Simulation summary

Q: What does DFT-r2SCAN give for fcc-Cu(100) with post-deposition-annealed O, 3.9 atoms/nm² placed at random (mean value from 2 model surfaces, 102 Å² per periodic surface cell) (remark: the samples are probably one ordered structure)?
A: The mean Cu-O nearest-neighbour distance for bonds between added atoms and the substrate is 1.95 Å.

Task: estimate the ωB97M-V//ωB97X-D3(BJ) result for the gas-phase dissociative ionization e⁻ + InMe2(SMe) → InMe(SMe) + CH3⁺ + 2 e⁻ (remark: not checked against measurements).
Answer: thermodynamic threshold (T = 0 K) 12.44 eV

Q: What does DFT-r2SCAN give for molybdenum disilicide (space group I4/mmm, tetragonal) (C11b lattice, shear plane (110), shear direction [1-11], 4 GPa isotropic pressure maintained, all other σ<sub>ij</sub> relaxed, σ and ε taken from the pressurized state)?
A: The change in volume when sheared to 1.4% strain is 0.0 %, the change in volume when sheared to 3.5% strain is 0.1 %, the change in volume when sheared to 7% strain is 0.3 %, the change in volume when sheared to 10.5% strain is 0.6 %, the change in volume when sheared to 14% strain is 1.1 % and the change in volume when sheared to 17.5% strain is 1.7 %.

Q: What does r2SCAN+rVV10 give for (0001)-oriented wurtzite AlN between short-circuited (110)-oriented RuAl electrodes (8 cation planes thick, CsCl-type RuAl strained to fit the film, abrupt single-domain model, at the interface that the polarization points toward) (remark: not checked against measurements; the electrode is strained by up to 6.2%; an electrode reconstructed)?
A: The Al(film)–Ru(electrode) contacts per unit interface area is 14.4 per nm², the minimum Al(film)–Ru(electrode) interatomic distance d<sub>min</sub> is 2.52 Å, the mean contact distance between the film's aluminum and the electrode's ruthenium atoms is 2.79 Å, the interfacial density of contacts between film Al and electrode Al atoms is 6.0 per nm², the shortest interatomic distance between aluminum in the film and aluminum in the electrode is 2.73 Å and the mean separation of contacting Al atoms, one in the film and one in the electrode is 2.78 Å.

Q: What does LAK on r2SCAN geometries give for an H atom (neighbours Zn at 1.71 Å (which has 3 O), Zn at 2.00 Å (5 O); nearest O at 2.22 and 2.42 Å) with the most spin in its sphere at interstitial H (charge 0; as H on metal; nearest metals Zn at 1.7 Å, Zn at 2.0 Å, Ga at 2.7 Å, Zn at 2.9 Å and In at 3.2 Å) in glassy InGaZnO<sub>4</sub> (remark: a learned potential made the glass; this form is never the stable one in HSE06)?
A: The A<sub>iso</sub>(¹H) is 881 MHz, the principal ¹H hyperfine coupling constant of least magnitude is 877 MHz, the ¹H hyperfine coupling tensor principal component (intermediate in magnitude) is 880 MHz and the largest-magnitude principal value of the ¹H hyperfine tensor is 885 MHz.

Task: estimate the PBE0-D3(BJ)//ωB97X-D3(BJ) result for gaseous OsO3F2 (name: difluorotrioxoosmium) (remark: not checked against measurements; the double hybrid and the other functionals disagree).
Answer: ionisation energy (vertical) 13.20 eV, AIE 12.08 eV and vertical electron detachment energy of the anion 4.34 eV

Task: estimate the RPBE result for a regular Al-Sn bond near the interface of amorphous Al2O3 on SnO(001) (0.7 Å into the SnO from interface 1, total charge 0, reaction: Al-Sn + H2 → Al-H + H-Sn) (remark: one path at one site in one model; the reactants have a lower arrangement; not checked against measurements).
Answer: relative energy of the initial state (zero: separated neutral site and H<sub>2</sub> gas molecule) 0.30 eV

Task: estimate the DFT-r2SCAN result for Pca2₁ Hf<sub>0.5</sub>Zr<sub>0.5</sub>O<sub>2</sub> with 6.25% Sc on cation sites, compensated by vacancies on 1.56% of O sites (uniform cation-plane-crossing switching path through Pbcm (oxygen crosses), (111) film, ε<sub>biax</sub> = -1%, one quasirandom Hf<sub>15</sub>Zr<sub>15</sub>Sc<sub>2</sub>O<sub>63</sub> cell) (remark: not checked against measurements).
Answer: ferroelectric switching barrier 155.9 meV per formula unit, energy of the polarization-reversed state with respect to the starting state, for a fixed dopant arrangement 5.7 meV per formula unit and spontaneous polarization P<sub>s</sub> (half the switched charge along c) 67.1 μC/cm²

Task: estimate the r2SCAN+rVV10 result for a free-standing (111) film of 5 cation layers cut from monoclinic (P21/c) Hf0.5Zr0.5O2 (Hf and Zr in alternate planes, with 4 HF taken up on each face per 49 Å² cell) (remark: not checked against measurements; sensitive to the arrangement of H).
Answer: layer-averaged bond length for cation layer 1 (layer 1 at the face with the higher vacuum level) 2.105 Å, layer-averaged bond length for cation layer 2 (layer 1 at the face with the higher vacuum level) 2.133 Å, layer-averaged bond length for cation layer 3 (layer 1 at the face with the higher vacuum level) 2.134 Å, layer-averaged bond length for cation layer 4 (layer 1 at the face with the higher vacuum level) 2.133 Å and layer-averaged bond length for cation layer 5 (layer 1 at the face with the higher vacuum level) 2.105 Å

Q: What does harmonic transition-state theory on r2SCAN+rVV10//rev-vdW-DF2 give for the reaction Ti(N(CH3)2)2(NH)Cl* → Ti(N(CH3)2)2(NH)* + Cl* on N/Ti-terminated TiN(100) (remark: the same calculation in rev-vdW-DF2 missed its lab check on barriers)?
A: The 200 °C forward rate constant, log10(k/s⁻¹) is 1.1, the 300 °C forward rate constant, log10(k/s⁻¹) is 3.3, the 400 °C forward rate constant, log10(k/s⁻¹) is 4.9 and the 300 °C reverse rate constant per site at unit coverages, log10(k/s⁻¹) is 9.5.

Q: What does DFT-HSE06 give for an O vacancy near the interface of SiO2 on relaxed Si0.25Ge0.75(001) (0.1 Å into the Si0.25Ge0.75 from interface 1, total charge 0, reaction: Si-Si + H2 → Si-H + H-Si) (remark: one path at one site in one model; the reactants have a lower arrangement; not checked against measurements)?
A: The relative energy of the initial state (zero: separated neutral site and H<sub>2</sub> gas molecule) is 0.71 eV.

Task: estimate the TASK on r2SCAN+rVV10 geometries result for a zero-bias junction of FE ZrO<sub>2</sub>(001) (Pca2_1) with C-terminated TaC(111) on both sides (monodomain film of 8 cation layers, rocksalt TaC electrodes strained to the film lattice, sharp interfaces, P relative to cubic fluorite) (remark: the same calculation in r2SCAN+rVV10 missed its lab check; an electrode reconstructed; includes any change in the interface's bonding).
Answer: ΔΦ<sub>B</sub> for electrons (P away from electrode − P toward electrode) -0.03 eV

Task: estimate the DFT-PBEsol result for the band of the symmetric N-H stretch of hydrogen-bonded NH2 bonded to Si (the higher in wavenumber of 2 such; 2 modes per cell) at the reacting site after the step N-MoF5* + N2H4 → N-MoF4(NHNH2)* + HF (earlier: MoF6 binds at N-H and loses F as HF; one surface proton had also moved) on β-Si3N4(0001) with 6.0 NH2 and 6.0 NH per nm² (1.5 nm² cell) (remark: not checked against measurements; the product may have lower forms).
Answer: IR intensity per cell with the field normal to the surface 16 km/mol

Q: What does transition-state theory on r2SCAN+rVV10 give for the reaction O-H* + Ru(EtCp)2 → O-Ru(EtCp)* + EtCpH (Ru(EtCp)2 = bis(ethylcyclopentadienyl)ruthenium) at a full inhibitor layer of trimethoxy(propyl)silane (bound by Si(nPr)(OMe)3 + H* → SiC5H13O2* + CH4O; 2.8 per nm²) on amorphous SiO<sub>2</sub> with 4.1 OH/nm² (A = 1.45 nm², P = 10 Pa) (remark: not checked against measurements; from a constrained structure, not a true saddle; one patch of a glass that a learned potential made; the slab has a lower form; with estimated vibrations)?
A: The log10 of the attempt frequency for reaction from the adsorbed state in s⁻¹ at 250 °C is 11.1 and the log10 of the rate constant from the adsorbed state in s⁻¹ at 250 °C is -54.5.

Q: What does HSE06 ΔSCF on r2SCAN+rVV10 geometries give for a surface Ga atom (bonded to 3 O, and to Cl of the adsorbate; 0.1 Å below the adsorbate-free surface's top heavy atom; one of 2 alike) beside the adsorbed product of the step HfCl4 → HfCl3* + Cl* on bare β-Ga2O3(010) (coverage 0.73 per nm²) (remark: its lab check passed, but had no case like this; the surface is metastable, as it has a lower form; its calibration, in a metal, may not carry over; the product may have lower forms)?
A: The gallium 2p3/2 ionisation energy referred to the adsorbate-free surface's vacuum level after calibration against a single measured line is 1123.88 eV.

Q: What does PBE0-D3(BJ) give for the gas-phase reaction ZrF4 + H2S → ZrF3(SH) + HF (remark: not checked against measurements; the saddle lies below the separated products; the barrier from the reactants' complex may be much higher)?
A: The ΔH‡ (298 K), one step, relative to separated reactants is 44.0 kJ mol⁻¹ and the ΔS^‡ of the elementary step at 298 K and 1 bar, vs. separated reactants is -132 J/(mol K).